compound & space group & method & permittivity at 633 nm (ε1) & permittivity at 633 nm (ε2) \\
\hline
Ni$_5$MgP$_3$ & Cmcm & DFT-r2SCAN & -2.6 & 19 \\
Au$_4$CeSi$_2$ & Cmmm & DFT-r2SCAN & -2.6 & 16 \\
AlFe$_2$Ge & P4/mmm & DFT-r2SCAN & -0.29 & 17 \\
CaAg4As2 & R-3m & DFT-r2SCAN & 13 & 21 \\
CuPtPdNi & P4mm & DFT-r2SCAN & -14 & 19 \\
AgZrMgSc & P4mm & DFT-r2SCAN & -9.5 & 20 \\
Au$_3$Ge$_2$Bi$_2$ & C2/m & r2SCAN+rVV10 & -16 & 24 \\
Pd$_6$VZr & P4/mmm & DFT-r2SCAN & 15 & 40 \\
NiSbTe & Pmn2$_1$ & DFT-r2SCAN & 5.5 & 24 \\
AgGe3Te4 & Imm2 & r2SCAN+rVV10 & -6.2 & 44 \\
GaCu$_2$Ca$_2$ & Immm & DFT-r2SCAN & -10 & 10 \\
Ru$_2$Y & P6$_3$/mmc & DFT-r2SCAN & -7.6 & 35 \\
CaLa2Au6 & P6/mmm & DFT-r2SCAN & -6.4 & 9.1 \\
GdAg2In & Fm-3m & DFT-r2SCAN & -3.7 & 11 \\
TiTaPt2 & P4/mmm & DFT-r2SCAN & -6.9 & 28 \\
Ta4AlC2As & P-6m2 & DFT-r2SCAN & 4.8 & 20 \\
Rh5CuGa4 & P4/mmm & DFT-r2SCAN & 0.65 & 19 \\
ZnCuPdNi & F-43m & DFT-r2SCAN & -9.2 & 23 \\
Ga$_3$Cu$_2$Ca & P6/mmm & DFT-r2SCAN & -14 & 15 \\
Ho$_5$Si$_3$C & P6$_3$/mcm & DFT-r2SCAN & 6.8 & 13 \\
Ti2ON & P4/mmm & DFT-r2SCAN & -16 & 4.5 \\
Ag$_6$CaSr$_2$ & P6/mmm & DFT-r2SCAN & -10 & 12 \\
PdLaSb$_2$ & P4/nmm & r2SCAN+rVV10 & -0.88 & 9.8 \\
Hg$_3$RbF$_9$ & P6/mmm & DFT-r2SCAN & 0.06 & 0.19 \\
Ge$_2$SbSe$_3$ & P2$_1$/m & r2SCAN+rVV10 & 15 & 8.8 \\
BiSb$_2$Te$_3$ & P-3m1 & r2SCAN+rVV10 & 6.8 & 60 \\
InRhHfMg & P4mm & DFT-r2SCAN & 0.67 & 30 \\
RhRu$_6$Ta$_5$ & Immm & DFT-r2SCAN & 21 & 31 \\
SnTi$_4$C$_2$As & P-6m2 & DFT-r2SCAN & 2.2 & 15 \\
AlGaMg$_2$ & P4/mmm & DFT-r2SCAN & -22 & 36 \\
ZnCu$_4$Sc$_5$ & P4/mmm & DFT-r2SCAN & -1.6 & 8.4 \\
AgLa$_2$Sb$_4$ & P-4m2 & r2SCAN+rVV10 & 1.6 & 8.4 \\